First-principles data

1. ZB GaN containing 16.7% scandium (cation basis), stress-free, one quasi-random Ga40Sc8N48 cell: r2SCAN+rVV10 (remark: not checked against measurements) ΔE relative to wurtzite 34.3 meV per formula unit
2. Al-terminated γ-TiAl(110) with one Al atom replaced by W at a depth of 2.7 Å, indices of the four-atom cell: rev-vdW-DF2 (remark: this method missed its lab check on pure metals) E_sub (W replacing Al, solid W and Al as references) 1.01 eV, impurity segregation energy, E(this site) − E(same site type 5.5 Å deep) 0.10 eV
3. SiFN(CH3)2 dissociation into N(CH3)2 and SiF on the Si-terminated (011) surface of MnP-type RhSi (lattice axes b < a < c): harmonic transition-state theory on r2SCAN+rVV10//rev-vdW-DF2 (remark: the same calculation in rev-vdW-DF2 missed its lab check on barriers; a lower minimum than the products' lies just after the saddle) common logarithm of the rate constant of the back reaction in s⁻¹ per site, at 300 °C and unit coverages 12.1
4. a free-standing (0001) film of 7 cation layers cut from wurtzite (P63mc) AlN, 2×2 cell, with 3 × (OH⁻ added on the positive face and H⁺ added on the negative face) per 33 Å² cell: r2SCAN+rVV10 (remark: not checked against measurements) average Bader charge on the cations of cation plane 7, counting from the surface with positive polarization charge 2.41 e
5. BHCl_ads on cobalt (0001): r2SCAN+rVV10//rev-vdW-DF2 (remark: the same calculation in rev-vdW-DF2 missed its lab check) ΔE_form with BH3, HCl and H2 gases as the energy reference -2.40 eV
6. O interstitial defect in amorphous InGaZnO4, cooling rate = 3 K/ps, at a site where it rests at charge 0 as a peroxide ion, with O bonded to Ga at 1.89 Å, Zn at 2.01 Å, Ga at 2.27 Å, and O bonded to Ga at 1.96 Å, Zn at 2.26 Å, Fermi level at the conduction band minimum, against ½O2: DFT (r2SCAN) (remark: a learned potential made the glass; not checked against measurements, and a related check on crystals missed; a single hole may be bound too weakly; one site in one model) E^f (q = -1) 0.10 eV
7. the gas-phase dissociative ionization e⁻ + Fe(chd)(CO)2 → Fe(chd)(CO)⁺ + CO + 2 e⁻, chd: 1,3-cyclohexadiene: PBE0-D3(BJ)//ωB97X-D3(BJ) (remark: not checked against measurements; a ground state's spin is unsure) thermodynamic threshold energy at 0 K 7.24 eV
8. P substituting for Ru at the Σ5 (310)[001] symmetric tilt grain boundary in RuAl with the CsCl structure, most stable site, one solute atom per 0.84 nm²: DFT (r2SCAN) shortest P-Ru distance from the solute 2.27 angstrom, shortest P-Al distance from the solute 2.37 angstrom, net Bader charge of the P solute -0.80 e, Voronoi volume of the P solute 14.0 Å3
9. Al2Ti [Cmmm, No. 65], aluminum-on-titanium antisite, with the a axis shorter than b: RPBE + dilute-defect thermodynamics (remark: not checked against measurements) apparent activation energy of defect formation at 300 °C in the perfectly stoichiometric compound 1.07 eV, Arrhenius formation energy at 300 °C in Al-rich material (0.2 at.% excess Al) 0.00 eV, Arrhenius formation energy at 300 °C in Ti-rich material (0.2 at.% excess Ti) 2.14 eV
10. bare (110) face of NiAl, N atom (bonded to 3 C, and to Al of the surface) of intact adsorbed NMe3, coverage 1.08 per nm²: RPBE ΔSCF on r2SCAN+rVV10 geometries (remark: its lab check passed, but had no case like this; the hole is probably overscreened in this small cell) nitrogen 1s electron binding energy below the Fermi level after calibration against a single experimental peak 400.48 eV
11. near-interfacial V_O defect containing 2 added H atoms, a-Al2O3 on a-InGaZnO4, 1.2 Å into the amorphous Al2O3 from interface 1: DFT (r2SCAN) (remark: one site in one model; includes a wider rearrangement of the stack; a lower structure may be missing; the passivant doesn't stay bonded at the defect; an unsure charge correction; not checked against measurements) passivation reaction energy referenced to H2 molecules, with the Fermi level at mid-gap of amorphous InGaZnO4 (negative = exothermic) -1.87 eV
12. amorphous InGaZnO_x (In/Ga/Zn molar ratio 2/3/1), Zn atom (bonded to 4 O; 3.14 Å from the defect) at an O vacancy holding two H (charge 0; as two H on metals; the missing O was bonded to 1 In and 2 Ga; nearest metals Ga at 1.8 Å, In at 2.1 Å, Ga at 2.5 Å, Zn at 3.3 Å and Ga at 3.4 Å): HSE06 on r2SCAN geometries (remark: such values missed their lab check; a learned potential made the glass) C_Q (e²qQ/h) of ⁶⁷Zn 16.4 MHz
13. m-ZrO2(-111), clean surface, top Zr atom (originally bonded to 6 O) carrying 4 CH3COO (the surface has 4 H on its O atoms), 1.33 nm² cell: r2SCAN+rVV10 (remark: a state may be metastable) Bader charge of the Zr atom 2.75 e, total net charge on the ligands (Bader) -2.97 e, outward displacement of the Zr atom 0.25 angstrom, shortest bond length between the Zr atom and the surface 2.12 angstrom, residual coordination number of the Zr atom to the surface 5
14. bare Ru(0001), reaction EtSH → SEt* + H* (by S-H scission; EtSH = ethanethiol), 1.01 nm² cell, gas at 10 Pa: transition-state theory on optB88-vdW//r2SCAN+rVV10 (remark: r2SCAN+rVV10 missed its lab check on sticking probabilities; with estimated vibrations) Ea(from adsorbed state, 250 °C) in the Arrhenius rate law 0.19 eV, log10 of the first-order rate constant for reaction of the adsorbed species, in s⁻¹, at 250 °C 10.7, log10(k_−1/s⁻¹) for the reverse step at 250 °C -1.8, log10 of the fraction of impinging molecules that react at 250 °C 0.0
15. CH2CO adsorbed on Si-terminated IrSi(011) (axes b < a < c): r2SCAN+rVV10//rev-vdW-DF2 (remark: the same calculation in rev-vdW-DF2 missed its lab check) surface binding energy of the adsorbate, Eb (negative if bound) -2.45 eV, ΔE_form with CH4, H2O and H2 gases as the energy reference 1.83 eV
16. otherwise H-covered Si(001)-2×1, reaction PH2* + H* → PH* + H2(g) (elimination from an adsorbed fragment; the group's H leaves with the other site's H, and its P atom bonds to that site) at the two atoms of one dimer (Si-PH2 and Si-H), 2.36 nm² cell: HSE06-D3(BJ)//r2SCAN+rVV10 (remark: not checked against measurements; a spin crossing wasn't calculated) E_act 2.50 eV, activation energy of the reverse reaction starting from the adsorbed products 1.37 eV